Computed values

When PbCdMnCl6 (space group P-31c, #163) is calculated with r2SCAN+U+rVV10, the band centre from the valence band top (filled shells, Mn 3d) is -2.75 eV, the electrons per atom (filled shells, Cl 3p) is 5.6 and the band centre from the valence band top (filled shells, Cl 3p) is -2.25 eV.